Computed values

Compound  Case  Functional  Remark  Total energy difference with respect to the wurtzite phase [meV per formula unit]
ZB GaN containing 8.33% strontium and 8.33% zirconium (cation basis)  cell and ions relaxed to zero stress, single Ga40Sr4Zr4N48 SQS cell  r2SCAN  not checked against measurements  29.7
layered hexagonal (held flat) AlN with Ca on 4.17% of the cation sites and Si on 4.17% of the cation sites  stress-free, one quasi-random Al44Ca2Si2N48 cell  r²SCAN+rVV10  not checked against measurements  243.0
rs-GaN with 25 cation% Zn and 25 cation% Si  cell and ions relaxed to zero stress, single Ga24Zn12Si12N48 SQS cell  HSE06 on r²SCAN+rVV10 geometries  the same calculation in r2SCAN+rVV10 missed its lab check  831.5
zinc blende GaN in which O replaces 6.25% of the anions and 2.08% of the cation sites are vacant for charge compensation  relaxed lattice, Ga47N45O3 simulation cell  PBEsol  not checked against measurements  13.9
rs-GaN with 8.33 cation% Mg and 8.33 cation% Si  cell and ions relaxed to zero stress, single Ga40Mg4Si4N48 SQS cell  LDA  the same calculation in r2SCAN+rVV10 missed its lab check  730.0
zinc blende GaN with Ca on 8.33% of the cation sites and Si on 8.33% of the cation sites  stress-free, one quasi-random Ga40Ca4Si4N48 cell  PBEsol  not checked against measurements  -5.2
zb-GaN:In with In on 8.33% of cation sites  cell and ions relaxed to zero stress, single Ga44In4N48 SQS cell  r²SCAN+rVV10  not checked against measurements  14.0
layered hexagonal AlN doped with 45.8 cat% Sc, held flat  cell and ions relaxed to zero stress, single Al26Sc22N48 SQS cell  r²SCAN+rVV10  not checked against measurements  22.2
layered hexagonal AlN doped with 16.7 cat% La, held flat  cell and ions relaxed to zero stress, single Al40La8N48 SQS cell  r2SCAN  not checked against measurements  336.9
ZB GaN containing 16.7% zinc and 8.33% tantalum (cation basis)  cell and ions relaxed to zero stress, single Ga36Zn8Ta4N48 SQS cell  PBEsol  not checked against measurements  55.8
Al0.67Sc0.33N in the NaCl (B1) structure with 12.5% silicon on the metal sites and compensating metal vacancies on 4.17% of them  cell and ions relaxed to zero stress, single Al24Sc16Si6N48 SQS cell  r²SCAN+rVV10  this method missed its lab check  159.8
zb-AlN:Y with Y on 8.33% of cation sites  cell and ions relaxed to zero stress, single Al44Y4N48 SQS cell  r²SCAN+rVV10  not checked against measurements  91.6
rock salt GaN with Mg on 25% of the cation sites and Hf on 25% of the cation sites  stress-free, one quasi-random Ga24Mg12Hf12N48 cell  r²SCAN+rVV10  this method missed its lab check  179.7
halite-structured AlN with a cation-site Be occupancy of 8.33% and an anion-site O occupancy of 8.33%  cell and ions relaxed to zero stress, single Al44Be4N44O4 SQS cell  HSE06 on r²SCAN+rVV10 geometries  the same calculation in r2SCAN+rVV10 missed its lab check  300.1
rock salt Al0.67Sc0.33N with Ga on 33.3% of the cation sites  stress-free, one quasi-random Sc16Al16Ga16N48 cell  r²SCAN+rVV10  this method missed its lab check  238.5
boron-doped bulk AlN in the graphite-like hexagonal phase (sheets held planar, 25% total doping on a cation basis, alternating doped and undoped sheets)  relaxed lattice, Al36B12N48 simulation cell  PBEsol  not checked against measurements  296.7
layered hexagonal GaN doped with 41.7 cat% Lu, held flat  cell and ions relaxed to zero stress, single Ga28Lu20N48 SQS cell  LDA  not checked against measurements  163.6
Al0.67Sc0.33N in the NaCl (B1) structure with 6.25% silicon on the metal sites and compensating metal vacancies on 2.08% of them  cell and ions relaxed to zero stress, single Al28Sc16Si3N48 SQS cell  PBEsol  the same calculation in r2SCAN+rVV10 missed its lab check  52.7
layered hexagonal Al0.75Sc0.25N doped with 2.08 cat% Y, held flat  cell and ions relaxed to zero stress, single Al35Sc12YN48 SQS cell  HSE06 on r²SCAN+rVV10 geometries  not checked against measurements  115.3
AlN in the NaCl (B1) structure containing 25% indium on the metal sites  cell and ions relaxed to zero stress, single Al36In12N48 SQS cell  r2SCAN  the same calculation in r2SCAN+rVV10 missed its lab check  563.8
zb-Al0.83Sc0.17N:In with In on 12.5% of cation sites  cell and ions relaxed to zero stress, single Al34Sc8In6N48 SQS cell  r²SCAN+rVV10  not checked against measurements  64.4
rock salt GaN with Ca on 4.17% of the cation sites and Si on 4.17% of the cation sites  stress-free, one quasi-random Ga44Ca2Si2N48 cell  HSE06 on r²SCAN+rVV10 geometries  the same calculation in r2SCAN+rVV10 missed its lab check  883.6
rock salt Al0.75Sc0.25N with P on 8.33% of the anion sites  cell and ions relaxed to zero stress, single Al36Sc12P4N44 SQS cell  PBEsol  the same calculation in r2SCAN+rVV10 missed its lab check  202.8
ZB AlN containing 4.17% zinc and 4.17% zirconium (cation basis)  cell and ions relaxed to zero stress, single Al44Zn2Zr2N48 SQS cell  r²SCAN+rVV10  not checked against measurements  60.4